Computed values

Al9In3N2 (P-3m1) (on the lattice of Sc9In3N2) was studied in r²SCAN, where its mean distance to the nearest neighbour equals 2.511 Å and its mean distance from the Al site to its first shell of neighbours equals 2.436 Å.
hexagonal ZnGa₂SiO₆ (P6̄m2, #187) (lattice fixed to that of ZnGa₂GeO₆) was studied in r2SCAN+D3(BJ), where its mean distance to the nearest neighbour equals 1.829 Å and its mean distance from the Si site to its 5 nearest neighbours equals 1.770 Å.
Within r²SCAN, A15 Nb3Si (Pm-3n) (+2.4% biaxial strain in the (111) plane, other dimensions held) is found to have a mean distance to the nearest neighbour of 2.664 Å, a shortest distance from Nb to its first shell of neighbours of 2.589 Å and a longest distance from Nb to its first shell of neighbours of 3.232 Å.
monoclinic AgCd₂GaSe₄ (Cm, #8) ((010) in-plane biaxial strain of +2%, no out-of-plane cell relaxation) was studied in r²SCAN, where its mean distance to the nearest neighbour equals 2.537 Å, its shortest distance from Ga to its first shell of neighbours equals 2.396 Å and its longest distance from Ga to its first shell of neighbours equals 2.565 Å.
Within r²SCAN, V3Sb (Pm-3n) (on the lattice of Nb3Sb) is found to have a mean distance to the nearest neighbour of 2.717 Å and a mean distance from the V site to its 14 nearest neighbours of 3.068 Å.
cubic PdCd (Pm3̄m, #221) (lattice fixed to that of PdIn) was studied in r²SCAN, where its mean distance to the nearest neighbour equals 2.829 Å and its mean distance from the Cd site to its 8 nearest neighbours equals 2.829 Å.
A sheet of HfZrTaS6 (+1.2% biaxial strain in its plane) was studied in r²SCAN, where its mean distance to the nearest neighbour equals 2.508 Å, its height between the outermost atoms equals 2.931 Å, its shortest distance from Zr to its first shell of neighbours equals 2.558 Å and its longest distance from Zr to its first shell of neighbours equals 2.592 Å.
TiS2Br2 (C2/m) (on the lattice of ZrS2Br2) was studied in HSE06+D3, where its mean distance to the nearest neighbour equals 2.347 Å and its mean distance from the Ti site to its 8 nearest neighbours equals 2.596 Å.
Within r²SCAN, cubic CdNbF₆ (Fm3̄m, #225) (lattice fixed to that of PbNbF₆) is found to have a mean distance to the nearest neighbour of 1.999 Å and a mean distance from the Cd site to its 6 nearest neighbours of 2.507 Å.
tetragonal CoFe₃Ni₄ (P4/mmm, #123) ([100]–[001] shear strain: +3%) was studied in GGA-PBEsol, where its mean distance to the nearest neighbour equals 2.445 Å, its shortest distance from Fe to its first shell of neighbours equals 2.452 Å and its longest distance from Fe to its first shell of neighbours equals 2.528 Å.
Within r²SCAN, orthorhombic Al₅PAs₃Sb (Imm2, #44) (lattice fixed to that of Ga₅PAs₃Sb) is found to have a mean distance to the nearest neighbour of 2.458 Å and a mean distance from the Al site to its 4 nearest neighbours of 2.477 Å.
Within r²SCAN, β-NaC₂N₃ (lattice fixed to that of AgC₂N₃) is found to have a mean distance to the nearest neighbour of 1.376 Å and a mean distance from the Na site to its 2 nearest neighbours of 2.310 Å.
L12 Pt₃Ga (Pm3̄m, #221) ([110]–[001] shear strain: +4.5%) was studied in r²SCAN, where its mean distance to the nearest neighbour equals 2.722 Å, its shortest distance from Ga to its first shell of neighbours equals 2.722 Å and its longest distance from Ga to its first shell of neighbours equals 2.810 Å.
CrSeS (P3m1) (on the lattice of VSeS) was studied in r2SCAN+rVV10, where its mean distance to the nearest neighbour equals 2.370 Å and its mean distance from the Cr site to its 6 nearest neighbours equals 2.405 Å.
orthorhombic Ru₆Zn₅Sn (Cmmm, #65) (lattice fixed to that of Ru₆Al₅Sn) was studied in r²SCAN, where its mean distance to the nearest neighbour equals 2.570 Å and its mean distance from the Zn site to its first shell of neighbours equals 2.703 Å.
Within r2SCAN+D3(BJ), Ge3S4Te2 (P3m1) (+1% biaxial strain in the (0001) plane, other dimensions held) is found to have a mean distance to the nearest neighbour of 2.542 Å, a shortest distance from S to its first shell of neighbours of 2.404 Å and a longest distance from S to its first shell of neighbours of 2.437 Å.
orthorhombic LiCN (Pnma, #62) ([001]–[010] shear strain: +2.4%) was studied in HSE, where its mean distance to the nearest neighbour equals 1.463 Å, its shortest distance from Li to its first shell of neighbours equals 2.053 Å and its longest distance from Li to its first shell of neighbours equals 2.153 Å.
triclinic Mg₃CuTi₄N₈ (P1, #1) (lattice fixed to that of Mg₃CdTi₄N₈) was studied in r²SCAN, where its mean distance to the nearest neighbour equals 1.977 Å and its mean distance from the Cu site to its 4 nearest neighbours equals 2.097 Å.
WNbSeTe3 (P3m1) (+1.5% shear strain between [1-100] and [11-20]) was studied in r2SCAN+rVV10, where its mean distance to the nearest neighbour equals 2.713 Å, its shortest distance from W to its first shell of neighbours equals 2.583 Å and its longest distance from W to its first shell of neighbours equals 2.732 Å.
Within HSE06+D3, MoClI3 (P63mc) (on the lattice of HfClI3) is found to have a mean distance to the nearest neighbour of 2.432 Å and a mean distance from the Mo site to its first shell of neighbours of 2.223 Å.
monoclinic Pt₃TiTeSe₇ (Cm, #8) ((001) in-plane biaxial strain of +1.6%, no out-of-plane cell relaxation) was studied in r2SCAN+D3(BJ), where its mean distance to the nearest neighbour equals 2.502 Å, its shortest distance from Te to its first shell of neighbours equals 2.647 Å and its longest distance from Te to its first shell of neighbours equals 2.891 Å.
Within GGA-PBEsol, ZrAuAl (Imma) (on the lattice of ZrCuAl) is found to have a mean distance to the nearest neighbour of 2.686 Å and a mean distance from the Au site to its 6 nearest neighbours of 2.553 Å.
Within r²SCAN, Cu2AuTe6 (P-31m) (on the lattice of Pd2AuTe6) is found to have a mean distance to the nearest neighbour of 2.749 Å and a mean distance from the Cu site to its 6 nearest neighbours of 2.736 Å.
Pd2CuGe (Fm-3m) (on the lattice of Pd2CuSn) was studied in r²SCAN, where its mean distance to the nearest neighbour equals 2.718 Å and its mean distance from the Ge site to its 8 nearest neighbours equals 2.718 Å.
cubic SnF₄ (I4̄3m, #217) was studied in HSE06+D3 (remark: doubtful: two programs disagree under rev-vdW-DF2), where its mean distance to the nearest neighbour equals 1.905 Å, its lattice constant a equals 5.190 Å and its mean distance from the Sn site to its 4 nearest neighbours equals 1.905 Å.
Within r²SCAN, orthorhombic Ba₃Pb₂Si₂ (Immm, #71) (lattice fixed to that of Ba₃Ge₂Si₂) is found to have a mean distance to the nearest neighbour of 2.869 Å and a mean distance from the Pb site to its 2 nearest neighbours of 2.623 Å.
Within r²SCAN, hexagonal ZrAgSn (P6̄2m, #189) (lattice fixed to that of ZrAgAl) is found to have a mean distance to the nearest neighbour of 2.650 Å and a mean distance from the Sn site to its 12 nearest neighbours of 2.982 Å.
Within r²SCAN, rhombohedral GaAl₃BP₅ (R3m, #160) (lattice fixed to that of GaAl₃BAs₅) is found to have a mean distance to the nearest neighbour of 2.328 Å and a mean distance from the P site to its first shell of neighbours of 2.391 Å.
tetragonal Mn₂IrCo₂PdGa₂ (P4̄m2, #115) ((001) in-plane biaxial strain of +2.4%, no out-of-plane cell relaxation) was studied in r²SCAN, where its mean distance to the nearest neighbour equals 2.607 Å, its shortest distance from Pd to its first shell of neighbours equals 2.621 Å and its longest distance from Pd to its first shell of neighbours equals 2.625 Å.
trigonal CaMgCu₂As₂ (P3̄m1, #164) (lattice fixed to that of CaMgCu₂P₂) was studied in r²SCAN, where its mean distance to the nearest neighbour equals 2.488 Å and its mean distance from the As site to its 3 nearest neighbours equals 2.309 Å.
rhombohedral Ta₃Nb₄ (R3m, #160) (lattice fixed to that of Ta₃Mo₄) was studied in r²SCAN, where its mean distance to the nearest neighbour equals 2.769 Å and its mean distance from the Nb site to its first shell of neighbours equals 2.848 Å.
tetragonal SrAcFeO₄ (I4mm, #107) (spin spiral with a rotation angle of 120°) was studied in GGA-PBEsol, where its mean distance to the nearest neighbour equals 2.152 Å.